Li16Tl15AgZn16S32 [P1] was studied in r2SCANh, where its net magnetization equals 0.00 Bohr magnetons per atom.
CuTa2Te4 [C2/m] was studied in r2SCAN, where its net magnetization equals 0.00 Bohr magnetons per atom.
ThNi3Si2 [C2/m] was studied in r2SCAN (remark: the magnetic order is undecided), where its net magnetization equals 0.00 Bohr magnetons per atom.
Within r2SCAN, Mg18Zn8FeO27 [C2/m] (remark: the magnetic order is undecided) is found to have a net magnetization of 0.07 Bohr magnetons per atom.
MgZn2S3 [Cc] was studied in r2SCAN+rVV10, where its net magnetization equals 0.00 Bohr magnetons per atom.
La3MgN [Pm-3m] was studied in r2SCAN, where its net magnetization equals 0.00 Bohr magnetons per atom.
Within HSE06, BiAl(BO3)2 [C2] is found to have a net magnetization of 0.00 Bohr magnetons per atom.
Within r2SCAN0, SnSiO3 [P2/c] is found to have a net magnetization of 0.00 Bohr magnetons per atom.